{"formula": "Zr3O", "sg": "#180", "xc": "a learned potential, on slabs that it relaxed and DFT didn't", "mean surface energy of the equilibrium shape, from slabs that a learned potential relaxed and DFT didn't [J/m²]": 2.04, "share of the equilibrium shape on its main form of face, from slabs that a learned potential relaxed and DFT didn't [%]": 33, "flatness of the equilibrium shape, from slabs that a learned potential relaxed and DFT didn't": 1, "elongation of the equilibrium shape, from slabs that a learned potential relaxed and DFT didn't": 1.03, "sphericity of the equilibrium shape, from slabs that a learned potential relaxed and DFT didn't": 0.96}
{"formula": "TiAlO3F", "sg": "#84", "xc": "a learned potential, on slabs that it relaxed and DFT didn't", "mean surface energy of the equilibrium shape, from slabs that a learned potential relaxed and DFT didn't [J/m²]": 0.59, "share of the equilibrium shape on its main form of face, from slabs that a learned potential relaxed and DFT didn't [%]": 84, "flatness of the equilibrium shape, from slabs that a learned potential relaxed and DFT didn't": 1, "elongation of the equilibrium shape, from slabs that a learned potential relaxed and DFT didn't": 3.62, "sphericity of the equilibrium shape, from slabs that a learned potential relaxed and DFT didn't": 0.72}
{"formula": "rhombohedral perovskite lanthanum gallium oxide", "xc": "a learned potential, on slabs that it relaxed and DFT didn't", "mean surface energy of the equilibrium shape, from slabs that a learned potential relaxed and DFT didn't [J/m²]": 1.47, "share of the equilibrium shape on its main form of face, from slabs that a learned potential relaxed and DFT didn't [%]": 41, "flatness of the equilibrium shape, from slabs that a learned potential relaxed and DFT didn't": 1, "elongation of the equilibrium shape, from slabs that a learned potential relaxed and DFT didn't": 1.02, "sphericity of the equilibrium shape, from slabs that a learned potential relaxed and DFT didn't": 0.95}
{"formula": "ordered In0.5Ga0.5Bi", "sg": "#122", "case": "face: (0 0 1)", "xc": "a learned potential, on slabs that it relaxed and DFT didn't", "mean surface energy of the equilibrium shape, from slabs that a learned potential relaxed and DFT didn't [J/m²]": 0.47, "share of the equilibrium shape on its main form of face, from slabs that a learned potential relaxed and DFT didn't [%]": 38, "flatness of the equilibrium shape, from slabs that a learned potential relaxed and DFT didn't": 1.01, "elongation of the equilibrium shape, from slabs that a learned potential relaxed and DFT didn't": 1, "sphericity of the equilibrium shape, from slabs that a learned potential relaxed and DFT didn't": 0.96, "share of the equilibrium shape on {001}, from slabs that a learned potential relaxed and DFT didn't [%]": 0.00}
{"formula": "Ni2Y2O7", "sg": "#227", "xc": "a learned potential, on slabs that it relaxed and DFT didn't", "mean surface energy of the equilibrium shape, from slabs that a learned potential relaxed and DFT didn't [J/m²]": 1.60, "share of the equilibrium shape on its main form of face, from slabs that a learned potential relaxed and DFT didn't [%]": 41, "flatness of the equilibrium shape, from slabs that a learned potential relaxed and DFT didn't": 1, "elongation of the equilibrium shape, from slabs that a learned potential relaxed and DFT didn't": 1, "sphericity of the equilibrium shape, from slabs that a learned potential relaxed and DFT didn't": 0.95}
{"formula": "Fe4CaSi2", "sg": "#136", "xc": "a learned potential, on slabs that it relaxed and DFT didn't", "mean surface energy of the equilibrium shape, from slabs that a learned potential relaxed and DFT didn't [J/m²]": 1.80, "share of the equilibrium shape on its main form of face, from slabs that a learned potential relaxed and DFT didn't [%]": 54, "flatness of the equilibrium shape, from slabs that a learned potential relaxed and DFT didn't": 1, "elongation of the equilibrium shape, from slabs that a learned potential relaxed and DFT didn't": 1.04, "sphericity of the equilibrium shape, from slabs that a learned potential relaxed and DFT didn't": 0.96}
{"formula": "GaGe3", "sg": "I-42d", "case": "face: (0 0 1)", "xc": "a learned potential, on slabs that it relaxed and DFT didn't", "mean surface energy of the equilibrium shape, from slabs that a learned potential relaxed and DFT didn't [J/m²]": 0.68, "share of the equilibrium shape on its main form of face, from slabs that a learned potential relaxed and DFT didn't [%]": 86, "flatness of the equilibrium shape, from slabs that a learned potential relaxed and DFT didn't": 1.01, "elongation of the equilibrium shape, from slabs that a learned potential relaxed and DFT didn't": 1, "sphericity of the equilibrium shape, from slabs that a learned potential relaxed and DFT didn't": 0.89, "share of the equilibrium shape on {001}, from slabs that a learned potential relaxed and DFT didn't [%]": 5}
{"formula": "NiFe4Sb4", "sg": "#87", "xc": "a learned potential, on slabs that it relaxed and DFT didn't", "mean surface energy of the equilibrium shape, from slabs that a learned potential relaxed and DFT didn't [J/m²]": 0.85, "share of the equilibrium shape on its main form of face, from slabs that a learned potential relaxed and DFT didn't [%]": 59, "flatness of the equilibrium shape, from slabs that a learned potential relaxed and DFT didn't": 1, "elongation of the equilibrium shape, from slabs that a learned potential relaxed and DFT didn't": 1.87, "sphericity of the equilibrium shape, from slabs that a learned potential relaxed and DFT didn't": 0.87}
{"formula": "ordered MgTe0.75Se0.25", "sg": "#155", "xc": "a learned potential, on slabs that it relaxed and DFT didn't", "mean surface energy of the equilibrium shape, from slabs that a learned potential relaxed and DFT didn't [J/m²]": 0.30, "share of the equilibrium shape on its main form of face, from slabs that a learned potential relaxed and DFT didn't [%]": 33, "flatness of the equilibrium shape, from slabs that a learned potential relaxed and DFT didn't": 1.06, "elongation of the equilibrium shape, from slabs that a learned potential relaxed and DFT didn't": 1, "sphericity of the equilibrium shape, from slabs that a learned potential relaxed and DFT didn't": 0.93}
{"formula": "Fe2GaB2", "sg": "Cmmm", "xc": "a learned potential, on slabs that it relaxed and DFT didn't", "mean surface energy of the equilibrium shape, from slabs that a learned potential relaxed and DFT didn't [J/m²]": 2.04, "share of the equilibrium shape on its main form of face, from slabs that a learned potential relaxed and DFT didn't [%]": 36, "flatness of the equilibrium shape, from slabs that a learned potential relaxed and DFT didn't": 1.06, "elongation of the equilibrium shape, from slabs that a learned potential relaxed and DFT didn't": 1.15, "sphericity of the equilibrium shape, from slabs that a learned potential relaxed and DFT didn't": 0.94}
{"formula": "α-Cs2MoO4", "sg": "Pnma", "xc": "a learned potential, on slabs that it relaxed and DFT didn't", "mean surface energy of the equilibrium shape, from slabs that a learned potential relaxed and DFT didn't [J/m²]": 0.29, "share of the equilibrium shape on its main form of face, from slabs that a learned potential relaxed and DFT didn't [%]": 26, "flatness of the equilibrium shape, from slabs that a learned potential relaxed and DFT didn't": 1.15, "elongation of the equilibrium shape, from slabs that a learned potential relaxed and DFT didn't": 1.04, "sphericity of the equilibrium shape, from slabs that a learned potential relaxed and DFT didn't": 0.95}
{"formula": "AlCo2Nd2", "sg": "#127", "case": "face: (0 0 1)", "xc": "a learned potential, on slabs that it relaxed and DFT didn't", "mean surface energy of the equilibrium shape, from slabs that a learned potential relaxed and DFT didn't [J/m²]": 1.30, "share of the equilibrium shape on its main form of face, from slabs that a learned potential relaxed and DFT didn't [%]": 29, "flatness of the equilibrium shape, from slabs that a learned potential relaxed and DFT didn't": 1.02, "elongation of the equilibrium shape, from slabs that a learned potential relaxed and DFT didn't": 1, "sphericity of the equilibrium shape, from slabs that a learned potential relaxed and DFT didn't": 0.98, "share of the equilibrium shape on {001}, from slabs that a learned potential relaxed and DFT didn't [%]": 4}
{"formula": "MoTlS2", "sg": "#194", "case": "face: (0 0 1)", "xc": "a learned potential, on slabs that it relaxed and DFT didn't", "mean surface energy of the equilibrium shape, from slabs that a learned potential relaxed and DFT didn't [J/m²]": 0.65, "share of the equilibrium shape on its main form of face, from slabs that a learned potential relaxed and DFT didn't [%]": 54, "flatness of the equilibrium shape, from slabs that a learned potential relaxed and DFT didn't": 2.44, "elongation of the equilibrium shape, from slabs that a learned potential relaxed and DFT didn't": 1, "sphericity of the equilibrium shape, from slabs that a learned potential relaxed and DFT didn't": 0.81, "share of the equilibrium shape on {001}, from slabs that a learned potential relaxed and DFT didn't [%]": 54}
{"formula": "Mg20Sb13", "sg": "#2", "xc": "a learned potential, on slabs that it relaxed and DFT didn't", "mean surface energy of the equilibrium shape, from slabs that a learned potential relaxed and DFT didn't [J/m²]": 0.41, "share of the equilibrium shape on its main form of face, from slabs that a learned potential relaxed and DFT didn't [%]": 35, "flatness of the equilibrium shape, from slabs that a learned potential relaxed and DFT didn't": 1.45, "elongation of the equilibrium shape, from slabs that a learned potential relaxed and DFT didn't": 1.07, "sphericity of the equilibrium shape, from slabs that a learned potential relaxed and DFT didn't": 0.87}
{"formula": "Fe3Ni2Te4", "sg": "#12", "xc": "a learned potential, on slabs that it relaxed and DFT didn't", "mean surface energy of the equilibrium shape, from slabs that a learned potential relaxed and DFT didn't [J/m²]": 0.46, "share of the equilibrium shape on its main form of face, from slabs that a learned potential relaxed and DFT didn't [%]": 36, "flatness of the equilibrium shape, from slabs that a learned potential relaxed and DFT didn't": 1.23, "elongation of the equilibrium shape, from slabs that a learned potential relaxed and DFT didn't": 1.81, "sphericity of the equilibrium shape, from slabs that a learned potential relaxed and DFT didn't": 0.84}
{"formula": "BaMo3OHS3", "sg": "#11", "xc": "a learned potential, on slabs that it relaxed and DFT didn't", "mean surface energy of the equilibrium shape, from slabs that a learned potential relaxed and DFT didn't [J/m²]": 0.45, "share of the equilibrium shape on its main form of face, from slabs that a learned potential relaxed and DFT didn't [%]": 35, "flatness of the equilibrium shape, from slabs that a learned potential relaxed and DFT didn't": 1.15, "elongation of the equilibrium shape, from slabs that a learned potential relaxed and DFT didn't": 3.36, "sphericity of the equilibrium shape, from slabs that a learned potential relaxed and DFT didn't": 0.75}
{"formula": "Co3NaSe3", "sg": "#176", "xc": "a learned potential, on slabs that it relaxed and DFT didn't", "mean surface energy of the equilibrium shape, from slabs that a learned potential relaxed and DFT didn't [J/m²]": 0.41, "share of the equilibrium shape on its main form of face, from slabs that a learned potential relaxed and DFT didn't [%]": 46, "flatness of the equilibrium shape, from slabs that a learned potential relaxed and DFT didn't": 1, "elongation of the equilibrium shape, from slabs that a learned potential relaxed and DFT didn't": 2.13, "sphericity of the equilibrium shape, from slabs that a learned potential relaxed and DFT didn't": 0.89}
{"formula": "wurtzite ZnSe", "sg": "P63mc", "xc": "a learned potential, on slabs that it relaxed and DFT didn't", "mean surface energy of the equilibrium shape, from slabs that a learned potential relaxed and DFT didn't [J/m²]": 0.59, "share of the equilibrium shape on its main form of face, from slabs that a learned potential relaxed and DFT didn't [%]": 29, "flatness of the equilibrium shape, from slabs that a learned potential relaxed and DFT didn't": 1, "elongation of the equilibrium shape, from slabs that a learned potential relaxed and DFT didn't": 1.63, "sphericity of the equilibrium shape, from slabs that a learned potential relaxed and DFT didn't": 0.92}
{"formula": "CuAlP4", "sg": "P41", "xc": "a learned potential, on slabs that it relaxed and DFT didn't", "mean surface energy of the equilibrium shape, from slabs that a learned potential relaxed and DFT didn't [J/m²]": 1.13, "share of the equilibrium shape on its main form of face, from slabs that a learned potential relaxed and DFT didn't [%]": 23, "flatness of the equilibrium shape, from slabs that a learned potential relaxed and DFT didn't": 1, "elongation of the equilibrium shape, from slabs that a learned potential relaxed and DFT didn't": 1.03, "sphericity of the equilibrium shape, from slabs that a learned potential relaxed and DFT didn't": 0.97}
{"formula": "Zr4Ni2N", "sg": "Fd-3m", "xc": "a learned potential, on slabs that it relaxed and DFT didn't", "mean surface energy of the equilibrium shape, from slabs that a learned potential relaxed and DFT didn't [J/m²]": 2.37, "share of the equilibrium shape on its main form of face, from slabs that a learned potential relaxed and DFT didn't [%]": 25, "flatness of the equilibrium shape, from slabs that a learned potential relaxed and DFT didn't": 1, "elongation of the equilibrium shape, from slabs that a learned potential relaxed and DFT didn't": 1, "sphericity of the equilibrium shape, from slabs that a learned potential relaxed and DFT didn't": 0.99}
{"formula": "2H-copper aluminum dioxide", "xc": "a learned potential, on slabs that it relaxed and DFT didn't", "mean surface energy of the equilibrium shape, from slabs that a learned potential relaxed and DFT didn't [J/m²]": 1.52, "share of the equilibrium shape on its main form of face, from slabs that a learned potential relaxed and DFT didn't [%]": 70, "flatness of the equilibrium shape, from slabs that a learned potential relaxed and DFT didn't": 1, "elongation of the equilibrium shape, from slabs that a learned potential relaxed and DFT didn't": 1.89, "sphericity of the equilibrium shape, from slabs that a learned potential relaxed and DFT didn't": 0.88}
{"formula": "NaSiB3", "sg": "#166", "xc": "a learned potential, on slabs that it relaxed and DFT didn't", "mean surface energy of the equilibrium shape, from slabs that a learned potential relaxed and DFT didn't [J/m²]": 1.71, "share of the equilibrium shape on its main form of face, from slabs that a learned potential relaxed and DFT didn't [%]": 40, "flatness of the equilibrium shape, from slabs that a learned potential relaxed and DFT didn't": 1.39, "elongation of the equilibrium shape, from slabs that a learned potential relaxed and DFT didn't": 1, "sphericity of the equilibrium shape, from slabs that a learned potential relaxed and DFT didn't": 0.90}
{"formula": "Sn7Hf8CaS24", "sg": "#6", "xc": "a learned potential, on slabs that it relaxed and DFT didn't", "mean surface energy of the equilibrium shape, from slabs that a learned potential relaxed and DFT didn't [J/m²]": 0.38, "share of the equilibrium shape on its main form of face, from slabs that a learned potential relaxed and DFT didn't [%]": 47, "flatness of the equilibrium shape, from slabs that a learned potential relaxed and DFT didn't": 1.77, "elongation of the equilibrium shape, from slabs that a learned potential relaxed and DFT didn't": 1.76, "sphericity of the equilibrium shape, from slabs that a learned potential relaxed and DFT didn't": 0.80}
{"formula": "PbLi2GeTe4", "sg": "#121", "xc": "a learned potential, on slabs that it relaxed and DFT didn't", "mean surface energy of the equilibrium shape, from slabs that a learned potential relaxed and DFT didn't [J/m²]": 0.36, "share of the equilibrium shape on its main form of face, from slabs that a learned potential relaxed and DFT didn't [%]": 53, "flatness of the equilibrium shape, from slabs that a learned potential relaxed and DFT didn't": 1, "elongation of the equilibrium shape, from slabs that a learned potential relaxed and DFT didn't": 1.05, "sphericity of the equilibrium shape, from slabs that a learned potential relaxed and DFT didn't": 0.95}